[RPBE//rev-vdW-DF2] reaction Ru(chd)(CO)3* → Ru(cyclo[CH2CHCHCHCHCH])(CO)3* + H* on Ru(10-11), chd: 1,3-cyclohexadiene (remark: this method puts whole depositions too far uphill): reaction energy relative to isolated adsorbed species, without coadsorbate interactions = -0.36 eV
[r²SCAN] B1-phase GaN with Zn occupying 8.33% and Nb occupying 4.17% of cation sites, stress-free, one quasi-random Ga42Zn4Nb2N48 cell (remark: the same calculation in r2SCAN+rVV10 missed its lab check): energy relative to the wurtzite phase = 847.6 meV per formula unit